DFT results

DFT (r2SCAN) run on AlGa7As8 (Cm, no. 8), V_As× center (site 8 of 8), 48 atoms per supercell (remark: doubtful: the moment doesn't fit the electron count, so bands are partly filled on this k-mesh) finished: net spin magnetic moment per cell = 0.874 μ_B, highest spin moment of any atom = 0.116 μ_B
HSE06+D3 run on Mo2SSeTe2 (Cm, no. 8) finished: volume per atom = 21.9 Å³ per atom
MS1 run on Ir3Ga2Al (P4/mmm), (110) surface, 8.5 Å film (remark: doubtful) finished: electronic density of states near the Fermi level (within about 0.2 eV) = 0.444 states/eV per atom
HISS run on (110)-oriented Au2ZrMg3 surface (Pmc21, no. 26), film 12.1 angstroms in thickness finished: electronic density of states near the Fermi level (within about 0.2 eV) = 0.419 states/eV per atom
HSE12s run on In3GaAl2As6 (Cm) finished: calculated E_gap = 1.26 eV
DFT-PBEsol run on Cu4BaAs2 (R-3m, no. 166), V_Cu× center (13-fold site), 28 atoms per supercell finished: average outward breathing displacement of the defect's nearest neighbours = -0.048 Å, max. displacement of host atoms = 0.139 Å
HISS run on HgMgI2, film, in (11-20) orientation,, around 8 Å in thickness, indices relative to the ordered structure's axes finished: calculated smallest valence-to-conduction band gap at the same k-point = 2.419 eV
DFT (r2SCAN) run on (11-20)-oriented BiMgBaH surface (P3m1, no. 156), film 9.6 angstroms in thickness finished: ionization energy = 4.25 eV
DFT-PBEsol run on PuSb (Fm-3m), (001) surface, 9.2 Å film finished: vacuum work function = 4.02 eV
DFT-PBEsol run on (110)-oriented Ni5Co surface (P4/mmm, no. 123), film 3.5 angstroms in thickness finished: vacuum work function = 5.10 eV
mBEEF run on CuMg2 (Fddd, no. 70), Cu_Mg× center (site 2 of 2), 36 atoms per supercell finished: electronic density of states near the Fermi level (within about 0.4 eV) = 0.317 states/eV per atom
HISS run on (010)-oriented TaCuRb2Se4 surface (Fddd, no. 70), film 6.9 angstroms in thickness finished: calculated E_gap = 3.08 eV
DFT (r2SCAN) run on PdPt2Ta (Pmmn, no. 59), Hf_Ta center, 1 out of 8 finished: lattice parameter along the a axis = 4.574 Å, unit-cell edge length b = 5.563 Å, cell length c = 4.877 Å, doped-site bond distance d_avg, averaged over the 12 nearest neighbours = 2.820 Å, relative change in mean atomic volume = 0.512 %
N12 run on chalcopyrite AgGaS2 (I-42d), Ge substituting for Ag, 1 in 8 (remark: doubtful: it includes the strain energy of another functional's geometry) finished: energy of substitution = 2.06 eV
DFT-PBEsol run on Zn12Nb2TiTa (I4/mmm, no. 139) finished: longitudinal sound speed in the polycrystalline material = 5.232 km s⁻¹, isotropic aggregate V_S = 2.950 km s⁻¹, θ_D from elastic constants = 400.8 K
hybrid DFT (HSE06) run on SnTiK2O6 (P4mm, no. 99), In_Sn center, 1 out of 4 finished: energy of substitution = 2.35 eV